Computed values

r2SCAN ΔSCF on HSE06 geometries gives an O atom (bonded to 2 Al at 1.82 to 1.83 Å and 1 Ga at 1.95 Å; 2.5 Å from the defect's centre; 1.0 Å into the amorphous Al2O3 from the interface at the Ga face (0001) of Al0.25Ga0.75N) at an O vacancy (charge +1; spin moment 1 μB; 3.0 Å into the amorphous Al2O3 from the interface at the Ga face (0001) of Al0.25Ga0.75N) in a stack of Al2O3 on (0001) Al0.25Ga0.75N (remark: atoms' shifts narrowly missed their lab check; one small model of the interface; the glass has partly ordered; the mean of any spin-split line) a core-level shift (CLS) of O 1s from its mean binding energy inside the pristine (defect-free) amorphous Al2O3 of -0.15 eV.